Computed values

When MoCl4(g) + 4 HI(g) → Mo(s) + 2 I2(g) + 4 HCl(g) is calculated with RPBE//rev-vdW-DF2 (remark: this method missed its lab check, putting depositions too far uphill), the ZPE-uncorrected reaction energy (electronic energies only) is 0.84 eV, the reaction Gibbs energy at 200 °C with all gaseous species at partial pressures of 1 bar is 0.51 eV, the reaction Gibbs energy at 300 °C with all gaseous species at partial pressures of 1 bar is 0.42 eV and the reaction Gibbs energy at 400 °C with all gaseous species at partial pressures of 1 bar is 0.34 eV.
When the reaction MoH2Cp2(g) + 2/3 Si3H8(g) → MoSi2(s) + CpH(g) + 5/2 C2H2(g) + 19/6 H2(g) is calculated with optB88-vdW//rev-vdW-DF2 (remark: this method missed its lab check, putting depositions too far uphill), the ZPE-uncorrected reaction energy (electronic energies only) is 3.76 eV, the reaction Gibbs energy at 200 °C with all gaseous species at partial pressures of 1 bar is 0.22 eV, the reaction Gibbs energy at 300 °C with all gaseous species at partial pressures of 1 bar is -0.45 eV and the reaction Gibbs energy at 400 °C with all gaseous species at partial pressures of 1 bar is -1.13 eV.
When the reaction Ru(CO)5(g) + 5/2 O2(g) → Ru(s) + 5 CO2(g) is calculated with rev-vdW-DF2 (remark: this method missed its lab check, putting depositions too far uphill), the ZPE-uncorrected reaction energy (electronic energies only) is -12.55 eV, the reaction Gibbs energy at 200 °C with all gaseous species at partial pressures of 1 bar is -12.90 eV, the reaction Gibbs energy at 300 °C with all gaseous species at partial pressures of 1 bar is -13.00 eV and the reaction Gibbs energy at 400 °C with all gaseous species at partial pressures of 1 bar is -13.10 eV.
When the reaction Ru(acac)2(CO)2(g) + SiH3N(CH3)2(g) → RuSi(s) + 4/5 CH2CCCCH2(g) + CH3NCH2(g) + 2 CH3CHO(g) + 4 CO(g) + 17/5 H2(g) (acac: acetylacetonate) is calculated with optB88-vdW//rev-vdW-DF2 (remark: this method missed its lab check, putting depositions too far uphill), the ZPE-uncorrected reaction energy (electronic energies only) is 9.26 eV, the reaction Gibbs energy at 200 °C with all gaseous species at partial pressures of 1 bar is 1.60 eV, the reaction Gibbs energy at 300 °C with all gaseous species at partial pressures of 1 bar is 0.24 eV and the reaction Gibbs energy at 400 °C with all gaseous species at partial pressures of 1 bar is -1.13 eV.
We ran optB88-vdW//rev-vdW-DF2 on the reaction 3 Ir(acac)3(g) + 5/2 Si2H6(g) → Ir3Si5(s) + 9/2 CH3CHCH2(g) + 9 CH2CO(g) + 9/2 C2H4(g) + 9/2 CO2(g) + 15/2 H2(g) (acac: acetylacetonate) (remark: this method missed its lab check, putting depositions too far uphill) and found that its ZPE-uncorrected reaction energy (electronic energies only) is 9.93 eV, its reaction Gibbs energy at 200 °C with all gaseous species at partial pressures of 1 bar is -10.13 eV, its reaction Gibbs energy at 300 °C with all gaseous species at partial pressures of 1 bar is -13.87 eV and its reaction Gibbs energy at 400 °C with all gaseous species at partial pressures of 1 bar is -17.57 eV.
We ran optB88-vdW//rev-vdW-DF2 on the reaction Ir(cod)Cp(g) + 5/11 (CH3)3CNH2(g) → Ir(s) + 1.795 cod(g) + 5/11 HCN(g) (cod: 1,5-cyclooctadiene) (remark: this method missed its lab check, putting depositions too far uphill) and found that its ZPE-uncorrected reaction energy (electronic energies only) is 0.48 eV, its reaction Gibbs energy at 200 °C with all gaseous species at partial pressures of 1 bar is -0.23 eV, its reaction Gibbs energy at 300 °C with all gaseous species at partial pressures of 1 bar is -0.37 eV and its reaction Gibbs energy at 400 °C with all gaseous species at partial pressures of 1 bar is -0.52 eV.
When the reaction Ti(N(CH3)2)2Cl2(g) + Si2Cl6(g) + 3 H2(g) → TiSi2(s) + 2 CH3NCH2(g) + 8 HCl(g) is calculated with rev-vdW-DF2 (remark: this method missed its lab check, putting depositions too far uphill), the ZPE-uncorrected reaction energy (electronic energies only) is 8.84 eV, the reaction Gibbs energy at 200 °C with all gaseous species at partial pressures of 1 bar is 5.06 eV, the reaction Gibbs energy at 300 °C with all gaseous species at partial pressures of 1 bar is 4.35 eV and the reaction Gibbs energy at 400 °C with all gaseous species at partial pressures of 1 bar is 3.65 eV.
When the reaction 1.321 TaSi2(s) + TaCl5(g) → 0.4643 Ta5Si3(s) + 5/4 SiCl4(g) is calculated with optB88-vdW//rev-vdW-DF2 (remark: this method missed its lab check, putting depositions too far uphill), the ZPE-uncorrected reaction energy (electronic energies only) is -0.13 eV, the reaction Gibbs energy at 200 °C with all gaseous species at partial pressures of 1 bar is -0.20 eV, the reaction Gibbs energy at 300 °C with all gaseous species at partial pressures of 1 bar is -0.21 eV and the reaction Gibbs energy at 400 °C with all gaseous species at partial pressures of 1 bar is -0.22 eV.
When the reaction Rh(C2H4)2Cp(g) + 1/4 CH3OH(g) → Rh(s) + 2 C2H4(g) + 5/2 C2H2(g) + 1/4 CO(g) + 1/2 H2(g) is calculated with rev-vdW-DF2 (remark: this method missed its lab check, putting depositions too far uphill), the ZPE-uncorrected reaction energy (electronic energies only) is 5.97 eV, the reaction Gibbs energy at 200 °C with all gaseous species at partial pressures of 1 bar is 2.51 eV, the reaction Gibbs energy at 300 °C with all gaseous species at partial pressures of 1 bar is 1.88 eV and the reaction Gibbs energy at 400 °C with all gaseous species at partial pressures of 1 bar is 1.25 eV.
We ran RPBE//rev-vdW-DF2 on the reaction TaCp(CO)4(g) + 3 Al(CH3)3(g) → Al3Ta(s) + CpH(g) + 5/2 C2H4(g) + 4 CO(g) + 4 CH4(g) (remark: this method missed its lab check, putting depositions too far uphill) and found that its ZPE-uncorrected reaction energy (electronic energies only) is 1.87 eV, its reaction Gibbs energy at 200 °C with all gaseous species at partial pressures of 1 bar is -2.32 eV, its reaction Gibbs energy at 300 °C with all gaseous species at partial pressures of 1 bar is -3.14 eV and its reaction Gibbs energy at 400 °C with all gaseous species at partial pressures of 1 bar is -3.95 eV.
We ran RPBE//rev-vdW-DF2 on the reaction 3 Mo(C6H6)2(g) + SiH3CH3(g) → Mo3Si(s) + 37/6 C6H6(g) + 5/2 H2(g) (remark: this method missed its lab check, putting depositions too far uphill) and found that its ZPE-uncorrected reaction energy (electronic energies only) is -5.96 eV, its reaction Gibbs energy at 200 °C with all gaseous species at partial pressures of 1 bar is -9.24 eV, its reaction Gibbs energy at 300 °C with all gaseous species at partial pressures of 1 bar is -9.88 eV and its reaction Gibbs energy at 400 °C with all gaseous species at partial pressures of 1 bar is -10.52 eV.
When the reaction Co(Me-amd)2(g) + 6 SiH2Cl2(g) → CoSi2(s) + 2 CH3NC(CH3)NCH2(g) + 4 SiHCl3(g) + 5 H2(g) (Me-amd: N,N'-dimethylacetamidinate) is calculated with rev-vdW-DF2 (remark: this method missed its lab check, putting depositions too far uphill), the ZPE-uncorrected reaction energy (electronic energies only) is -0.29 eV, the reaction Gibbs energy at 200 °C with all gaseous species at partial pressures of 1 bar is -2.66 eV, the reaction Gibbs energy at 300 °C with all gaseous species at partial pressures of 1 bar is -3.05 eV and the reaction Gibbs energy at 400 °C with all gaseous species at partial pressures of 1 bar is -3.46 eV.
When the reaction 4/3 CoAl(s) + CoCp(CO)2(g) → 2/3 Al2O3(s) + 7/3 Co(s) + 23/4 C(s) + 5/4 CH4(g) is calculated with rev-vdW-DF2 (remark: this method missed its lab check, putting depositions too far uphill), the ZPE-uncorrected reaction energy (electronic energies only) is -8.32 eV, the reaction Gibbs energy at 200 °C with all gaseous species at partial pressures of 1 bar is -7.83 eV, the reaction Gibbs energy at 300 °C with all gaseous species at partial pressures of 1 bar is -7.73 eV and the reaction Gibbs energy at 400 °C with all gaseous species at partial pressures of 1 bar is -7.62 eV.
We ran r2SCAN+rVV10//rev-vdW-DF2 on the reaction IrH(PF3)4(g) + SiCl4(g) + 3/2 H2(g) → IrSi(s) + 4 PF3(g) + 4 HCl(g) (remark: this method missed its lab check, putting depositions too far uphill) and found that its ZPE-uncorrected reaction energy (electronic energies only) is 4.74 eV, its reaction Gibbs energy at 200 °C with all gaseous species at partial pressures of 1 bar is 1.05 eV, its reaction Gibbs energy at 300 °C with all gaseous species at partial pressures of 1 bar is 0.34 eV and its reaction Gibbs energy at 400 °C with all gaseous species at partial pressures of 1 bar is -0.36 eV.
When the reaction Ti(N(CH3)2)3Cp(g) + 4 AlH3(N(CH3)3)(g) → Al3Ti(s) + AlCp(g) + 4 N(CH3)3(g) + 3 HN(CH3)2(g) + 9/2 H2(g) is calculated with rev-vdW-DF2 (remark: this method missed its lab check, putting depositions too far uphill), the ZPE-uncorrected reaction energy (electronic energies only) is 1.50 eV, the reaction Gibbs energy at 200 °C with all gaseous species at partial pressures of 1 bar is -3.17 eV, the reaction Gibbs energy at 300 °C with all gaseous species at partial pressures of 1 bar is -4.13 eV and the reaction Gibbs energy at 400 °C with all gaseous species at partial pressures of 1 bar is -5.09 eV.
When the reaction Ta(N(CH3)2)5(g) + 49/2 SiH2Cl2(g) → TaSi2(s) + 4 SiHCl3(g) + 37/2 SiCl2(g) + 10 H2(g) + 10 CH4(g) + 5 NH3(g) is calculated with RPBE//rev-vdW-DF2 (remark: this method missed its lab check, putting depositions too far uphill), the ZPE-uncorrected reaction energy (electronic energies only) is 12.02 eV, the reaction Gibbs energy at 200 °C with all gaseous species at partial pressures of 1 bar is -3.00 eV, the reaction Gibbs energy at 300 °C with all gaseous species at partial pressures of 1 bar is -6.09 eV and the reaction Gibbs energy at 400 °C with all gaseous species at partial pressures of 1 bar is -9.15 eV.
We ran rev-vdW-DF2 on the reaction 7 CoSi(s) + Co(iPr-dad)2(g) → 4 Co2Si(s) + Si3N4(s) + 8 C(s) + 8 CH4(g) (iPr-dad: 1,4-diisopropyl-1,4-diazabutadiene) (remark: this method missed its lab check, putting depositions too far uphill) and found that its ZPE-uncorrected reaction energy (electronic energies only) is -10.19 eV, its reaction Gibbs energy at 200 °C with all gaseous species at partial pressures of 1 bar is -14.91 eV, its reaction Gibbs energy at 300 °C with all gaseous species at partial pressures of 1 bar is -15.75 eV and its reaction Gibbs energy at 400 °C with all gaseous species at partial pressures of 1 bar is -16.57 eV.
When the reaction CO(g) → 1/2 C(s) + 1/2 CO2(g) is calculated with r2SCAN+rVV10//rev-vdW-DF2 (remark: not checked against measurements), the ZPE-uncorrected reaction energy (electronic energies only) is -1.33 eV, the reaction Gibbs energy at 200 °C with all gaseous species at partial pressures of 1 bar is -0.83 eV, the reaction Gibbs energy at 300 °C with all gaseous species at partial pressures of 1 bar is -0.73 eV and the reaction Gibbs energy at 400 °C with all gaseous species at partial pressures of 1 bar is -0.64 eV.
When the reaction 3/10 Mo3Si(s) + MoCl5(g) → 19/10 MoCl2(s) + 3/10 SiCl4(g) is calculated with RPBE//rev-vdW-DF2 (remark: this method missed its lab check, putting depositions too far uphill), the ZPE-uncorrected reaction energy (electronic energies only) is -1.66 eV, the reaction Gibbs energy at 200 °C with all gaseous species at partial pressures of 1 bar is -0.74 eV, the reaction Gibbs energy at 300 °C with all gaseous species at partial pressures of 1 bar is -0.56 eV and the reaction Gibbs energy at 400 °C with all gaseous species at partial pressures of 1 bar is -0.38 eV.
When the reaction Rh(CH2CHCHCH2)Cp(g) → Rh(s) + 25/4 C(s) + 11/4 CH4(g) is calculated with rev-vdW-DF2 (remark: this method missed its lab check, putting depositions too far uphill), the ZPE-uncorrected reaction energy (electronic energies only) is -4.74 eV, the reaction Gibbs energy at 200 °C with all gaseous species at partial pressures of 1 bar is -5.70 eV, the reaction Gibbs energy at 300 °C with all gaseous species at partial pressures of 1 bar is -5.88 eV and the reaction Gibbs energy at 400 °C with all gaseous species at partial pressures of 1 bar is -6.05 eV.
We ran r2SCAN+rVV10//rev-vdW-DF2 on the reaction Ru(acac)3(g) + Al(CH3)3(g) → RuAl(s) + Hacac(g) + 3/2 CH3CCC(CH3)O(g) + CH3CHO(g) + 3/2 CO(g) + 1/2 H2(g) + 2 CH4(g) (Hacac: acetylacetone (enol), acac: acetylacetonate) (remark: this method missed its lab check, putting depositions too far uphill) and found that its ZPE-uncorrected reaction energy (electronic energies only) is 3.46 eV, its reaction Gibbs energy at 200 °C with all gaseous species at partial pressures of 1 bar is -1.06 eV, its reaction Gibbs energy at 300 °C with all gaseous species at partial pressures of 1 bar is -1.91 eV and its reaction Gibbs energy at 400 °C with all gaseous species at partial pressures of 1 bar is -2.75 eV.
We ran optB88-vdW//rev-vdW-DF2 on the reaction Co(CH2CHCH2)(CO)3(g) + Al(C2H5)3(g) → CoAl(s) + 9/2 C2H4(g) + 3 CO(g) + H2(g) (remark: this method missed its lab check, putting depositions too far uphill) and found that its ZPE-uncorrected reaction energy (electronic energies only) is 4.16 eV, its reaction Gibbs energy at 200 °C with all gaseous species at partial pressures of 1 bar is -0.60 eV, its reaction Gibbs energy at 300 °C with all gaseous species at partial pressures of 1 bar is -1.47 eV and its reaction Gibbs energy at 400 °C with all gaseous species at partial pressures of 1 bar is -2.33 eV.